Calculated properties

[r2SCAN+rVV10] CuBS2 [I-42d]: shear modulus = 70 GPa, Young's modulus = 177 GPa
[r²SCAN] Ga4 Pt6 Y1 [P-6m2]: volume = 17.3 Å³ per atom